DFT results

pristine W(110), band of the bend of CH bonded to two C and two W (mixed with the C-C stretch of CH bonded to two C and W; one mode per cell) at the reacting site after the step aniline → NHPh* + H* (aniline dissociates at a bond to H), 1.1 nm² supercell by PBEsol (remark: not checked against measurements; the product may have lower forms) -> integrated IR absorption intensity per cell, polarised along the surface normal 4.7 km/mol